| Formula | Case | Method | Remark | Transition-state energy referenced to the reactants at infinite separation [eV] | Activation barrier relative to the adsorbed state [eV] |
|---|---|---|---|---|---|
| OH-terminated amorphous SiO$_{2}$ (4.1 OH nm⁻²) | reaction [C2H3O2]* + Ru(dmpd)2 → dmpd* + [C2H3O2]Ru(dmpd) (Ru(dmpd)2 = bis(2,4-dimethylpentadienyl)ruthenium) at a full inhibitor layer of acetic acid (bound by AcOH + OH* → C2H3O2* + H2O; 3.4 per nm²), surface cell area 1.45 nm² | r2SCAN+rVV10 | not checked against measurements; a higher saddle may lie on the way; from a constrained structure, not a true saddle; one patch of a glass that a learned potential made; the slab has a lower form | 2.76 | 3.54 |